the monoclinic P21/c phase of Hf0.5Zr0.5O2 with 3.12 cat.% Sr, a compensating O-vacancy site fraction of 1.56% and an uncompensated one of 1.56% (zero stress, one Zr16Hf15SrO62 special quasirandom structure (SQS)) was studied in r2SCAN+rVV10, where its β equals 98.9 degrees and its cell volume normalized per cation site equals 34.75 Å^3.